Simulation summary

1. Cr1 Fe4 Mn3 Ti3 Zr1 (space group R3m), (01-15) surface: r2SCAN γ_surf 2.50 J m⁻²
2. As2 S1 Se1 Te1 (space group P2_1/m), (101) surface: r²SCAN+rVV10 γ_surf 0.13 J m⁻²
3. BaCdInBi2 (space group R-3m), (10-17) surface: r2SCAN γ_surf 0.29 J m⁻²
4. Hf5TiN5 (space group C2/m), (101) surface: r2SCAN γ_surf 1.68 J m⁻²